First-principles data

Li2AgO2 in Immm, No. 71, bands: r2scan; constrained RPA (on r2SCAN's bands without spin); on-site Coulomb repulsion U in the frontier d bands from constrained RPA 2.8 eV; U_cRPA/W for the frontier d states 2.49; interionic electron-transfer cost normalised to the hopping-induced spread of the orbitals 3.69